First-principles data

Task: estimate the r2SCAN meta-GGA result for Sr2Pd2Zn in C2/c.
Answer: calculated density 6.274 g/cm^3, average distance from each atom to its closest neighbor 2.828 Å, length of lattice vector a 10.16 Å, b 5.935 Å, length of lattice vector c 8.162 Å and lattice angle β of the conventional cell 102.8 °